an O vacancy complexed with added nitrogen near the interface of an Al$_2$O$_3$ film with its Ge(001) substrate (d = 0.4 Å from interface 1 (upper Ge(001)/a-Al$_2$O$_3$ interface) into amorphous Al$_2$O$_3$) was studied in DFT-HSE06 (remark: one site in one model; not checked against measurements), where its N binding energy at fixed charge state q = 0 (free-atom reference, positive = bound) equals 4.87 eV, its binding energy relative to an isolated N atom with the Fermi level at the Ge valence band maximum (positive = bound) equals 4.87 eV, its binding energy referenced to a single N atom in vacuum (Fermi level midway between the Ge VBM and CBM, positive for exothermic binding) equals 5.04 eV and its E$_b$ vs. free N atom (E$_F$ = E$_C$ of Ge, positive if bound) equals 5.37 eV.

Hf on Si's site next to P on Si's site in β-Si3N4 (P63/m) (charge 0, spin 1/2, about C1 symmetry, nucleus: P with 4 N at 1.57 to 1.67 Å, part of the defect, 3.07 Å from the atom with the most spin) was studied in DD-PBE0 on HSE06 geometries (remark: this charge is never the stable one), where its net unpaired spin inside the atomic Voronoi polyhedron equals 0.024 electrons.

SiH$_2$OCH$_3$(ads) → SiHOCH$_3$(ads) + H(ads) on HfSi(210) (Si termination, b < c < a setting) was studied in r2SCAN+rVV10//rev-vdW-DF2 (remark: not checked against measurements), where its reaction energy for separately adsorbed reactants and products equals 0.17 eV.

the reaction Pt(CH3)3(Cp)* → Pt(CH2)(CH3)2(Cp)* + H* on Pt(111) was studied in harmonic transition-state theory on optB88-vdW//rev-vdW-DF2 (remark: the same calculation in rev-vdW-DF2 missed its lab check on barriers), where its 200 °C forward rate constant, log10(k/s⁻¹) equals 5.0, its 300 °C forward rate constant, log10(k/s⁻¹) equals 6.3, its 400 °C forward rate constant, log10(k/s⁻¹) equals 7.3 and its common logarithm of the reaction probability per molecule striking the surface from the gas at 300 °C equals -0.9.

Within PBE0-D3(BJ)/SMD//B3LYP-D4, the aqueous cleavage of the Si-N bond of Si(OPO(OH)2)(OH)2-NHSiH3 (a cluster model of nitride in phosphoric acid) by F⁻ with NH4⁺ (3 additional explicit water molecules, 1 M preassociated etchant, associative pathway) (remark: this method missed its lab check; the change with temperature is unreliable; a deeper minimum may come first, from which it would be higher; ωB97M-V's Si-N barriers are far below those from measured etch rates) is found to have a log10 k (Eyring, per bond, k in s⁻¹, 80 °C, 1 M preassociated etchant) of 6.3.

The reaction Al-N + H2S → Al-SH + H-N of one molecule with one Al-N bond in vitreous AlN (at one 1.81 Å bond picked for a low transition state and for a low product, with the attacked Al bonded to 4 N, and the leaving N to 4 Al at angles of 86°, 109° and 126° to the bond) was studied in r2SCAN+rVV10 (remark: a learned potential made the glass; the attacked bond doesn't fully break), where its theoretical zone-center band gap of the transition-state supercell equals 2.81 eV and its theoretical band gap E$_g$ of the simulation cell (Γ point, product) equals 2.76 eV.

an isolated Ag adatom at the A step of stepped Cu(111) (square microfacet) was studied in transition-state theory on RPBE with r2SCAN+rVV10's prefactor (remark: the same calculation in r2SCAN+rVV10 missed its lab check on barriers; only a scale, as the barrier is under 3 kT), where its per-path rate constant for adatom hopping on the terrace at 25 °C equals 2.4e+11 s⁻¹, its per-path rate constant for adatom hopping on the terrace at 100 °C equals 3.4e+11 s⁻¹, its per-path rate constant for adatom hopping on the terrace at 250 °C equals 4.9e+11 s⁻¹ and its per-path rate constant for adatom hopping on the terrace at 400 °C equals 5.9e+11 s⁻¹.

an N vacancy decorated with 2 H atoms in the interfacial region of Si$_3$N$_4$ on Si(001) (0.3 Å from interface 1 on the amorphous Si$_3$N$_4$ side) was studied in DFT-HSE06 (remark: one site in one model; this method missed its lab check), where its thermodynamic charge-state transition energy (+1/-1) from the top of the silicon valence band equals 1.04 eV.

Ge incorporated on the La sublattice in A-type La$_2$O$_3$ (spin magnetic moments of 1 and 0 μB in charge states 0 and -1, respectively, metastable in charge state 0) was studied in HISS + one-dimensional multiphonon theory with HSE06 coupling (remark: one charge is never the lowest (negative U); the host also self-traps holes; other routes probably dominate; such values missed their lab check badly, and real capture can be far faster), where its hole capture cross section by direct multiphonon emission at 300 K for the defect in charge state -1 equals 8.9e-20 cm².

Within DFT-r2SCAN, an As vacancy close to the interface between Al$_2$O$_3$ and the As-terminated GaAs(001) surface (6.5 Å into the GaAs from interface 1, the upper As-terminated (001) face of GaAs against Al2O3, at a site bonded to 4 Ga, Fermi level at the VBM of GaAs, against grey As) (remark: one site in one model; the defect moves or rebonds away from this site; not converged with the cell's size; not checked against measurements) is found to have a ΔH$_f$ (q = -2) of 4.69 eV and a ΔH$_f$ (q = -3) of 5.04 eV.

SiH$_3$Cl* dissociation to SiH$_2$Cl* + H* on the (10-12) face of Si-terminated TaSi$_2$ carrying 7.9 CH$_3$ per nm² (slab area 1.53 × 10⁻¹⁴ cm² per cell) was studied in harmonic transition-state theory on optB88-vdW//rev-vdW-DF2 (remark: the same calculation in rev-vdW-DF2 missed its lab check on clean surfaces' barriers; the surface itself rearranges; an adsorbed state may be short-lived; it may split as it lands; the layer has a lower arrangement that the search missed), where its 200 °C forward rate constant, log10(k/s⁻¹) equals 12.4, its 300 °C forward rate constant, log10(k/s⁻¹) equals 12.5 and its 400 °C forward rate constant, log10(k/s⁻¹) equals 12.6.

Within HSE06 ΔSCF, an O atom (bonded to 2 Si at 1.62 Å with an angle of 124°; 3.3 Å from the defect's centre; 5.0 Å into the amorphous SiO2 from the other interface) at an O vacancy (charge 0; 5.2 Å into the amorphous SiO2 from the interface) in a stack of (001)Si/SiO$_2$ structure (model no. 2) (remark: atoms' shifts narrowly missed their lab check; one small model of the interface) is found to have an O 1s core-level shift (CLS) referenced to the same atom in the defect-free cell of 0.07 eV.

Within HSE06 on r2SCAN geometries, In$_2$O$_3$ (#206) (bixbyite structure, shear on (011) along [100], other stress components relaxed) (remark: on a coarse k-mesh that may miss the band edges) is found to have an E$_g$ at the highest stress reached with r2SCAN of 2.09 eV.

The etch step CF3I(g) → CF3 (on 1 O) + I (on 1 Ge) (CF3I breaking its C-I bond) on clean rutile GeO$_2$(110) surface (simulation box with 1.07 nm² in-plane area) was studied in r2SCAN+rVV10 (remark: not checked against measurements; sensitive to the slab's thickness), where its adsorption energy E$_{ads}$ before reaction (negative = exothermic) equals -0.77 eV and its energy of reaction (infinitely separated reactants to product) equals -1.90 eV.

Re incorporated on the Al sublattice in ordered Ga$_{0.875}$Al$_{0.125}$As (#216) (atomically ordered alloy) was studied in DFT-HSE06, where its highest stable charge state equals 1 e and its lowest stable charge state equals 0.00 e.

Within PBEsol ΔSCF on r2SCAN+rVV10 geometries, a surface Ta atom (bonded to 10 Ta, and to Cl of the adsorbate; 0.1 Å above the adsorbate-free surface's top heavy atom; one of 5 alike) beside reacted TaCl5 (split into Cl3Ta (on Ta) and 2 × Cl (on Ta)) on clean Ta(110) (at a coverage of 0.81/nm²) (remark: its lab check passed, but had no case like this; other products may be lower) is found to have a Ta 4f7/2 BE (vs. E$_F$, one-point calibration to experiment) of 22.06 eV and a ΔBE(Ta 4f7/2) vs. the substrate peak of 0.49 eV.

Within PBEsol ΔSCF on r2SCAN+rVV10 geometries, a Br atom (bonded to Zn of the surface; accepting 2 H bonds from S) of reacted HBr (split into Br (on Zn) and H (on S)) on zinc-blende ZnS(110) with mixed molecular and dissociated H$_2$S, one per top Zn, one third as SH and H (at a coverage of 0.82/nm²) (remark: its lab check passed, but had no case like this; the surface is metastable, as it has a lower form; other products may be lower) is found to have a Br 3d5/2 BE (vs. E$_{vac}$ of the adsorbate-free surface, one-point calibration to experiment) of 73.34 eV.

A surface Co atom (bonded to 9 Co, and to O of the adsorbate; 0.2 Å above the adsorbate-free surface's top heavy atom; one of 2 alike) beside intact adsorbed O3 on clean Co(0001) (at a coverage of 1.19/nm²) was studied in r2SCAN ΔSCF on r2SCAN+rVV10 geometries (remark: its calibration, in a metal, may not carry over; at best metastable, as a reacted form is lower; about the mean of a spin-split line), where its Co 2p3/2 BE (vs. E$_F$, one-point calibration to experiment) equals 778.57 eV.

The band of the symmetric C-H stretch of CH3 bonded to C (one mode per cell) at the reacting site after the step O-MoCl4* + AlEt3 → O-MoEtCl3* + AlEt2Cl (earlier: MoCl5 binds at O-H and loses Cl as HCl) on α-cristobalite SiO$_2$(101) with a single-silanol density of 4.9 nm⁻² (computational cell 1.6 nm² in area) was studied in r2SCAN+rVV10 (remark: the product may have lower forms), where its mean length of the bonds involved in the stretch equals 1.094 angstrom and its Cartesian interatomic force constant along the bond equals 29.6 eV/Å².

Within LAK on r2SCAN geometries, an O atom (bonded to 2 In and 2 Ga; 3.34 Å from the defect) at interstitial H (charge -1; as a hydroxyl; nearest metals Ga at 2.3 Å, In at 2.5 Å, In at 2.5 Å, In at 2.8 Å and Ga at 3.1 Å) in amorphous In-Ga-O with In:Ga = 1:2 (remark: such values missed their lab check; a learned potential made the glass; metals trap two of the electrons, and in HSE06 such forms are almost never as stable as charge +1; includes a lasting rearrangement of the glass; the sign means little, as η is near 1) is found to have an oxygen-17 quadrupolar coupling C_Q of -1.90 MHz.

the reaction CH2NH2* → CHNH2* + H* on Al-terminated NiAl(100) was studied in RPBE//rev-vdW-DF2 (remark: not checked against measurements), where its reaction energy for separately adsorbed reactants and products equals 0.32 eV.

the gas-phase silylation HfI4 + Si2Cl6 → Hf(SiCl3)I3 + SiCl3I was studied in ωB97M-V//ωB97X-D3(BJ) (remark: not checked against measurements; an atom bridges the metal and another atom in the product), where its ΔH of reaction at 298 K equals 100.1 kJ mol⁻¹, its Gibbs free energy of reaction at 100 °C and 1 bar equals 89.6 kJ mol⁻¹, its Gibbs free energy of reaction at 200 °C and 1 bar equals 86.4 kJ mol⁻¹, its Gibbs free energy of reaction at 300 °C and 1 bar equals 83.1 kJ mol⁻¹ and its Gibbs free energy of reaction at 400 °C and 1 bar equals 79.7 kJ mol⁻¹.

An In atom (with a share of the trapped electrons; neighbours O at 2.17, 2.19, 2.19 and 2.27 Å; nearest metal In at 2.99 Å; 1.89 Å from the defect) at an O vacancy with one H 2.9 Å away (charge -1; as H on metal; the missing O was bonded to 3 In and 1 Zn; the metals nearest to the vacant site are In at 1.9 Å, In at 2.1 Å, Zn at 2.2 Å, In at 2.2 Å and In at 3.6 Å) in amorphous InGaZnO_x (In/Ga/Zn molar ratio 4/1/1) was studied in HSE06 ΔSCF on r2SCAN geometries (remark: not checked against measurements; a learned potential made the glass; it may ionize in a larger cell; metals trap two of the electrons, and in HSE06 such forms are almost never as stable as charge +1; without the cell's charged background, about 0.2 eV higher per unit of positive charge), where its indium 3d core-level binding energy minus its mean value in the film without defects equals -0.68 eV.

B on Ga's site next to a vacancy of Ga in wurtzite GaN (P63mc) (in its lowest form at each charge) was studied in DD-r2SCAN (remark: not checked against measurements), where its lowest principal value of the force dipole tensor at defect charge q = -2, Fermi level at the top of the valence band (positive when it dilates the crystal) equals -15.5 eV, its elastic dipole tensor, middle principal component, q = -2, E$_F$ at VBM, positive if the defect expands the lattice equals -10.2 eV and its largest principal value of the elastic dipole tensor in charge state -2 with the Fermi level at the VBM (positive for lattice expansion) equals -9.8 eV.

Within r2SCAN+rVV10, a t-Hf$_{0.5}$Zr$_{0.5}$O$_2$ (101) slab in vacuum (P42/nmc, 5 cation layers) (3.6 x 3.6 x 5.2 Å reference cell for hkl, interleaved Hf and Zr planes, top and bottom surfaces each with 4 HF adsorbed per 45 Å² cell) (remark: not checked against measurements; it may have no barrier to the lower form; sensitive to the arrangement of H; only metastable) is found to have a relaxation of the metal-layer spacing d_1,2 compared with the bulk crystal (first layer on the side with the higher vacuum energy level) of 1.4 %, a relaxation of the metal-layer spacing d_2,3 compared with the bulk crystal (first layer on the side with the higher vacuum energy level) of 0.6 %, a relaxation of the metal-layer spacing d_3,4 compared with the bulk crystal (first layer on the side with the higher vacuum energy level) of 0.8 % and a relaxation of the metal-layer spacing d_4,5 compared with the bulk crystal (first layer on the side with the higher vacuum energy level) of 1.7 %.

Within HSE06 ΔSCF, a C atom (bonded to 1 H at 1.10 Å and 3 Si at 1.81 to 1.84 Å; bonded to the added H; 0.7 Å into the 4H-SiC from the interface) at interstitial H (charge -1; 1.7 Å into the 4H-SiC from the interface) in a stack of SiO$_2$ film on (1-100)-oriented 4H-SiC (remark: atoms' shifts narrowly missed their lab check; one small model of the interface) is found to have a ΔE$_B$(C 1s) relative to the mean E$_B$ inside the 4H-SiC without the defect of -0.82 eV.

bare Pd(100) (1.21 nm² cell) was studied in r2SCAN+rVV10 (remark: its electronic state is in doubt; r2SCAN+rVV10's magnetism here may be an artefact), where its work function (WF) equals 5.14 eV.

Within harmonic transition-state theory on RPBE//rev-vdW-DF2, the reaction Ir(MeCp)(chd)* + O* → Ir(cyclo[C(CH2)CHCHCHCH])(chd)* + OH* on Ir(211) precovered with 7.7 O per nm² (1.82 nm² cell, chd: 1,3-cyclohexadiene) (remark: an adsorbate's ring lies on the surface, and has nearly left its metal; an adsorbed state may be short-lived; the barrier may be too low, as DFT didn't follow the whole path; may be too fast, as any rise to the separated fragments isn't counted) is found to have a 200 °C forward rate constant per site at unit coverages, log10(k/s⁻¹) of 3.1, a 300 °C forward rate constant per site at unit coverages, log10(k/s⁻¹) of 4.7 and a 400 °C forward rate constant per site at unit coverages, log10(k/s⁻¹) of 5.8.

Within DD-RSH-CAM, Ca incorporated on the Si sublattice in Si$_2$CN$_4$ (#41) (remark: the carriers may be the host's own; a charge may not be stable; a further charge may be stable) is found to have a highest stable charge state of 4 e.

Within DFT-r2SCAN, monolayer SiSe (SnS type) (relaxed from a polar initial structure) (remark: not checked against measurements; another form is lower than the polar one) is found to have a lattice parameter (armchair) of 4.902 angstrom, a zigzag lattice parameter a$_{zz}$ of 3.550 angstrom, a thickness from atomic positions (z$_{max}$ − z$_{min}$) of 2.55 angstrom and an armchair-axis polar displacement δ of the metal atoms of 0.790 angstrom.

Within DD-r2SCAN, a pair made of substitutional Pt and O at an interstitial site in Si (total magnetization (μB): 0 for q = 0, 1 for q = -1) is found to have an acceptor level (0/1-) above E$_v$ of 0.88 eV and an acceptor level (0/1-) below E$_c$ of 0.27 eV.

the reaction H2* → 2 H* on Al/Ir-terminated IrAl(110) precovered with 11.7 H per nm² (1.02 nm² cell) was studied in RPBE//rev-vdW-DF2 (remark: the clean surface's value is doubtful; it binds differently on the clean surface), where its change in transition-state energy from the clean surface, with both energies relative to the gas equals 0.96 eV.